Simulation summary

With rev-vdW-DF2, we obtain for Ru(PF$_{3}$)(ads) on CO-precovered Ru(0001) with a CO areal density of 5.9 × 10^14 cm⁻² (supercell area of 1.02 nm²) a net QTAIM charge on the adsorbate of 0.44 e, a change in surface work function after adsorption of -0.04 eV and a top harmonic vibrational frequency of the adsorbed species of 838 cm⁻¹.
Calculations on Al(CH$_{3}$)$_{3}$F/Mo(110) with rev-vdW-DF2 (remark: some starts fell apart, so it may be short-lived) yield a net QTAIM charge on the adsorbate of -0.71 e, a ΔWF on adsorption, 1.12 nm² per adsorbate of -0.23 eV and a top harmonic vibrational frequency of the adsorbed species of 3001 cm⁻¹.